Simulation summary

According to PBE, Ti₂PbCaO₆ (P4mm, #99) (at 7.5 GPa) has a volume of 11.8 Å³/atom.